the reaction CH3CH2OH* → CH3CH2O* + H* on Ru(0001) precovered with 2.9 CH2CHCH2 per nm², 1.02 nm² cell; optB88-vdW//rev-vdW-DF2 (remark: the same calculation in rev-vdW-DF2 missed its lab check on clean surfaces' barriers); intrinsic activation energy of the surface step, from the adsorbed reactant: 0.43 eV; reverse barrier height, Eb,rev, from products at infinite separation on the surface: 1.12 eV
elementary step Mo(acac)3* → Mo(CH3C(O)CC(CH3)O)(acac)2* + H* on Mo(110) with 1.1 acac nm⁻² preadsorbed, 1.75 nm² cell, acac: acetylacetonate; rev-vdW-DF2 (remark: this method missed its lab check on clean surfaces' barriers; the layer rearranges into a higher form than its reference, and a lower one may exist; the search may have missed a lower arrangement of the layer); intrinsic activation energy of the surface step, from the adsorbed reactant: 0.36 eV; transition-state energy relative to the gas-phase reactant: -5.76 eV; transition-state energy relative to that on the clean surface, both referenced to the gas phase: 0.43 eV
the reaction Rh(CH2CHCHCH2)(Cp)* → Rh(cyclo[CCHCHCHCH])(CH2CHCHCH2)* + H* on Rh(111); rev-vdW-DF2 (remark: this method missed its lab check; an adsorbate's ring lies on the surface, and has nearly left its metal); intrinsic activation energy of the surface step, from the adsorbed reactant: 0.54 eV
reaction Ir(MeCp)(chd)* → Ir(cyclo[C(CH2)CHCHCHCH])(chd)* + H* on Ir(211) precovered with 7.7 O per nm², 1.82 nm² cell, chd: 1,3-cyclohexadiene; optB88-vdW//rev-vdW-DF2 (remark: the same calculation in rev-vdW-DF2 missed its lab check on clean surfaces' barriers; an adsorbate's ring lies on the surface, and has nearly left its metal; an adsorbed state may be short-lived); intrinsic activation energy of the surface step, from the adsorbed reactant: 1.34 eV